First-principles data

## reaction Zr(CH3)Cp2Cl* + H* → ZrCp2Cl* + CH4* on Al-terminated D023-ZrAl3(110)
harmonic transition-state theory on r²SCAN+rVV10//rev-vdW-DF2 results
remark: the same calculation in rev-vdW-DF2 missed its lab check on barriers
log10 of the reverse rate constant in s⁻¹ at 300 °C, per site at unit coverages: -2.0

## elementary step SiH4* → SiH3* + H* on the Ni/Si-terminated NiSi(111) surface precovered by 1.3 iPr-amd nm⁻², 1.54 nm² cell, iPr-amd: N,N'-diisopropylacetamidinate
harmonic transition-state theory on optB88-vdW//rev-vdW-DF2 results
remark: the same calculation in rev-vdW-DF2 missed its lab check on clean surfaces' barriers; no saddle was found on the path
log10 of the reverse rate constant in s⁻¹ at 300 °C, per site at unit coverages: 1.5

## SiH3Cl* → SiH2Cl* + H* on the Si-terminated NbSi2(10-12) surface with 3.9 N(CH3)2/nm² preadsorbed, periodic surface cell of 1.53 square nanometres
harmonic transition-state theory on optB88-vdW//rev-vdW-DF2 results
remark: the same calculation in rev-vdW-DF2 missed its lab check on clean surfaces' barriers; the layer rearranges into a higher form than its reference, and a lower one may exist
log10 of the reverse rate constant in s⁻¹ at 300 °C, per site at unit coverages: 5.9

## the reaction Ir(cyclo[CCH2CH2CHCHCH2CH2CH])* → Ir* + cyclo[CCH2CH2CHCHCH2CH2CH]* on Ir(111) precovered with 3.9 N per nm², 1.03 nm² cell
harmonic transition-state theory on rev-vdW-DF2 results
remark: this method missed its lab check on clean surfaces' barriers; the layer rearranges into a higher form than its reference, and a lower one may exist; a lower path may have been missed; DFT didn't follow the whole path; the saddle is mainly another motion than the bond's breaking
log10 of the reverse rate constant in s⁻¹ at 300 °C, per site at unit coverages: 0.9

## the reaction AlH(CH3)2* → Al(CH3)2* + H* on Al/Sc-terminated Al3Sc(111) precovered with 8.6 Cl per nm², 1.16 nm² cell
harmonic transition-state theory on RPBE//rev-vdW-DF2 results
remark: the layer rearranges into a higher form than its reference, and a lower one may exist; the saddle has no imaginary mode on a rigid slab
log10 of the reverse rate constant in s⁻¹ at 300 °C, per site at unit coverages: 6.2

## CH3CH2OH(ads) → CH2CH2OH(ads) + H(ads) on Mo(110) at an I precoverage of 5.3 nm⁻², periodic surface cell of 1.12 square nanometres
harmonic transition-state theory on r²SCAN+rVV10//rev-vdW-DF2 results
remark: the same calculation in rev-vdW-DF2 missed its lab check on clean surfaces' barriers; the barrier may be too high, as the path starts above the reactants' lowest state
log10 of the reverse rate constant in s⁻¹ at 300 °C, per site at unit coverages: 3.2
log10 of the reactive uptake coefficient at 300 °C, excluding site blocking by the layer: -6.6

## Co(tmeda)Cl2* + B* → Co(tmeda)Cl* + BCl* on the Co(0001) surface, tmeda: tetramethylethylenediamine
harmonic transition-state theory on r²SCAN+rVV10//rev-vdW-DF2 results
remark: the same calculation in rev-vdW-DF2 missed its lab check on barriers; a pose with a barely broken bond is lower; its magnetic state may differ from rev-vdW-DF2's; the path may not begin at the reactant's pose; only an estimate, as no saddle converged; further bonds break past the saddle
log10 of the reverse rate constant in s⁻¹ at 300 °C, per site at unit coverages: 1.4

## reaction SiH2Cl2* → SiH2Cl* + Cl* on Ru/Si-terminated CsCl-type RuSi(110) with 2.1 trimethylenemethane (tmm) per nm² preadsorbed, 0.97 nm² cell, tmm: trimethylenemethane
harmonic transition-state theory on RPBE//rev-vdW-DF2 results
remark: the barrier may be far too high, as the path may not begin at the reactant's lowest pose
log10 of the reverse rate constant in s⁻¹ at 300 °C, per site at unit coverages: 0.4
log10 of the reactive uptake coefficient at 300 °C, excluding site blocking by the layer: -10.6

## reaction Sc(Me-amd)Cp2* + H* → Sc(Me-amd)(Cp)* + CpH* on Sc/Si-terminated ScSi(010) (axes c < a < b), Me-amd: N,N'-dimethylacetamidinate
harmonic transition-state theory on rev-vdW-DF2 results
remark: this method missed its lab check on barriers; the path may rise further; only an estimate, as no saddle converged
log10 of the reverse rate constant in s⁻¹ at 300 °C, per site at unit coverages: -4.5

## reaction Al(C2H5)3* + NiCl2* → Al(C2H5)3Cl* + NiCl* on the Al-terminated Ni2Al3(10-11) surface
harmonic transition-state theory on r²SCAN+rVV10//rev-vdW-DF2 results
remark: the same calculation in rev-vdW-DF2 missed its lab check on barriers; a reactant or product has no intact minimum; further bonds break past the saddle
log10 of the reverse rate constant in s⁻¹ at 300 °C, per site at unit coverages: 6.6

## reaction Ta(Cp)* → Ta* + (Cp)* on Si-terminated TaSi2(10-12) precovered with 15.7 Si per nm², periodic surface cell of 1.53 square nanometres
harmonic transition-state theory on rev-vdW-DF2 results
remark: this method missed its lab check on clean surfaces' barriers; the surface itself rearranges; the layer rearranges into a lower form than its reference; an adsorbed state may be short-lived; the layer has a lower arrangement that the search missed; the layer is metastable; DFT didn't follow the whole path
log10 of the reverse rate constant in s⁻¹ at 300 °C, per site at unit coverages: -5.3

## SiH3I* → SiH3* + I* on Si-terminated HfSi(210) (b < c < a)
harmonic transition-state theory on optB88-vdW//rev-vdW-DF2 results
remark: the same calculation in rev-vdW-DF2 missed its lab check on barriers; it probably has a faster way to split; no saddle was found on the path
log10 of the reverse rate constant in s⁻¹ at 300 °C, per site at unit coverages: 11.0
log10 of the reaction probability per gas-surface collision at 300 °C: 0.0